Within RPBE-D3//r2SCAN+rVV10, GeH4 adsorbed on Si(110)-(1×1)-H with monolayer H termination of the top Si atoms (coverage 0.80 per nm², intact) (remark: not checked against measurements) is found to have an electronic adsorption energy ΔE_ads, exothermic negative of -0.15 eV.
Within rev-vdW-DF2//r2SCAN+rVV10, Si(OEt)4 adsorbed on α-cristobalite SiO2(101) with 4.9 single silanols per nm² (coverage 0.61 per nm², intact) (remark: the same calculation in r2SCAN+rVV10 missed its lab check) is found to have an electronic adsorption energy ΔE_ads, exothermic negative of -1.23 eV.
H2* on Ru(0001) was studied in rev-vdW-DF2 (remark: this method missed its lab check), where its adsorbate binding energy (negative = attractive) equals -0.52 eV.
Within RPBE-D3//r2SCAN+rVV10, O3 on clean monoclinic HfO2(001) (coverage 0.95 per nm², intact) (remark: the surface is metastable, as it has a lower form; at best metastable, as a reacted form is lower in r2SCAN+rVV10; a bond of the surface opens) is found to have an electronic adsorption energy ΔE_ads, exothermic negative of -0.94 eV.
imidazole adsorbed on amorphous Al2O3 with 7.2 OH per nm² (coverage 0.90 per nm², intact) was studied in ωB97M-V//r2SCAN+rVV10 (remark: not checked against measurements; one small patch, and a learned potential made the glass; the surface is metastable, as it has a lower form), where its electronic adsorption energy ΔE_ads, exothermic negative equals -1.59 eV.
AlMe2(OiPr) adsorbed on bare Co(0001) (coverage 0.68 per nm², intact) was studied in r2SCAN+rVV10 (remark: this method missed its lab check; counts from the monomer, though the vapour can be largely dimers; at best metastable, as a reacted form is lower in r2SCAN+rVV10), where its electronic adsorption energy ΔE_ads, exothermic negative equals -1.86 eV.
TiBr4 on unpassivated, bare Mo(110) (coverage 0.89 per nm², intact) was studied in r2SCAN+rVV10 (remark: this method missed its lab check; partly dissociated, with a bond stretched by over 18%; at best metastable, as a reacted form is lower in r2SCAN+rVV10), where its electronic adsorption energy ΔE_ads, exothermic negative equals -4.80 eV.
hexafluoroacetylacetone (enol) adsorbed on amorphous Si3N4 with 4.3 NH2 and 4.3 NH per nm² (coverage 0.86 per nm², intact) was studied in RPBE-D3//r2SCAN+rVV10 (remark: not checked against measurements; one small patch, and a learned potential made the glass; the surface is metastable, as it has a lower form; at best metastable, as a reacted form is lower in r2SCAN+rVV10), where its electronic adsorption energy ΔE_ads, exothermic negative equals -0.59 eV.
pyridine adsorbed on Si0.5Ge0.5(100), with OH on each dimer's Si and H on its Ge, on alternate sides of the row (coverage 0.82 per nm², intact) was studied in HSE06-D3//r2SCAN+rVV10 (remark: not checked against measurements; one random arrangement of the alloy), where its electronic adsorption energy ΔE_ads, exothermic negative equals -0.85 eV.
Within rev-vdW-DF2//r2SCAN+rVV10, SF4(ads) on freestanding ML-MoS2 (coverage 0.72 per nm², intact) (remark: not checked against measurements) is found to have an electronic adsorption energy ΔE_ads, exothermic negative of -0.24 eV.
Within RPBE//rev-vdW-DF2, C2H2 adsorbed on the (010) surface of NiSi with mixed Ni/Si termination (lattice parameters b < a < c) (remark: the same calculation in rev-vdW-DF2 missed its lab check) is found to have an adsorbate binding energy (negative = attractive) of -2.14 eV and a formation energy (reference species: CH4(g), H2(g)) of 2.39 eV.
Within r2SCAN+rVV10, CH4 adsorbed on bare θ-TaN(0001), ending in Ta (coverage 1.12 per nm², intact) (remark: this method missed its lab check; the surface is metastable, as it has a lower form) is found to have an electronic adsorption energy ΔE_ads, exothermic negative of -0.13 eV.
Within r2SCAN+rVV10//rev-vdW-DF2, SiCl2F2 surface species on an WSi2(112) slab (tetragonal, Si-terminated) (remark: the same calculation in rev-vdW-DF2 missed its lab check) is found to have an adsorbate binding energy (negative = attractive) of -0.34 eV and a ΔE_form (ref. HF(g), SiH4(g), HCl(g), H2(g)) of -4.76 eV.
atomic Zn adsorbed on Ir(111) was studied in rev-vdW-DF2 (remark: this method missed its lab check), where its adsorbate binding energy (negative = attractive) equals -1.74 eV and its formation energy against Zn(s) equals -0.64 eV.
Al(C2H5)3 adsorbed on Al/Ni-terminated NiAl(110) precovered with 1.8 (Cp) per nm² (1.64 nm² cell) was studied in r2SCAN+rVV10//rev-vdW-DF2 (remark: the same calculation in rev-vdW-DF2 missed its lab check on clean surfaces), where its adsorbate binding energy (negative = attractive) equals -1.34 eV.
atomic N adsorbed on chlorinated rutile TiO2(110), with 2.6 terminal Cl and 2.6 bridging Cl per nm² (coverage 0.87 per nm²) was studied in HSE06-D3//r2SCAN+rVV10 (remark: not checked against measurements; depends on the slab's thickness; at best metastable, as a reacted form is lower in r2SCAN+rVV10; a bond of the surface opens), where its electronic adsorption energy ΔE_ads, exothermic negative equals -1.42 eV and its adsorption energy referenced to half a gas-phase N2 molecule equals 3.49 eV.